DFT results

Compound	Functional	Remark	Result
TiNi2Ga–GaN(0001) interface	r2SCAN with HSE06 band edges	this method failed its lab check	n-type Schottky barrier 1.58 eV; p-type Schottky barrier 1.58 eV
Pd(111) coating on spinel-structured MgAl2O4(001)	r2SCAN+rVV10 with HSE06 band edges	-	n-type Schottky barrier 3.94 eV
Pm-3m BaMoO3(110) on F-43m BP(110)	r2SCAN+rVV10 with HSE06 band edges	this method failed a lab check: a barrier's change between two metals on one substrate	n-type Schottky barrier 1.33 eV; p-type Schottky barrier 0.62 eV
Fd-3m TiW(110) [bcc (110)] on P21/m ZrSe3(001)	r2SCAN+rVV10 with HSE06 band edges	this method failed a lab check: a barrier's change between two metals on one substrate	n-type Schottky barrier 0.03 eV; p-type Schottky barrier 0.91 eV
interface between a-La0.8Nb0.2O1.7 and GaN	r2SCAN with hybrid band edges	a learned potential made the glass; this method failed a lab check: barrier for electrons	conduction band offset ΔEc (positive if lower in GaN) 1.71 eV
Ti3Sb–β-Ga2O3(001) interface	r2SCAN with HSE06 band edges	this method failed its lab check	n-type Schottky barrier -0.02 eV; p-type Schottky barrier 4.21 eV
V–GaSb(110) interface	r2SCAN with HSE06 band edges	this method failed a lab check: a barrier's change between two contacts on one III–V crystal; this method failed a lab check: a barrier's change between two nitrides or other such compounds on Si or Ge	n-type Schottky barrier 0.16 eV; p-type Schottky barrier 0.37 eV
Pm-3m PdCu3(100) on Pm-3m TlCl(100)	r2SCAN+rVV10 with HSE06 band edges	this method failed a lab check: a barrier's change between two metals on one substrate	n-type Schottky barrier 0.87 eV; p-type Schottky barrier 1.39 eV
EuSi2–InGaAs2(001) interface	r2SCAN with HSE06 band edges	this method failed a lab check: a barrier's change between two contacts on one III–V crystal; this method failed a lab check: a barrier's change between two nitrides or other such compounds on Si or Ge	n-type Schottky barrier -0.24 eV; p-type Schottky barrier 0.76 eV
TiGe2(010) [Fddd] on MgPdF6(0001) [R-3]	r2SCAN+rVV10 with HSE06 band edges	this method failed a lab check: a barrier's change between two metals on one substrate	n-type Schottky barrier 1.30 eV; p-type Schottky barrier 2.94 eV
Ag(001) coating on HfO2(001) (baddeleyite type)	r2SCAN+rVV10 with HSE06 band edges	-	n-type Schottky barrier 1.53 eV
ScPd2Ga on CdTe(001)	r2SCAN with HSE06 band edges	this method failed its lab check	n-type Schottky barrier 0.12 eV; p-type Schottky barrier 1.13 eV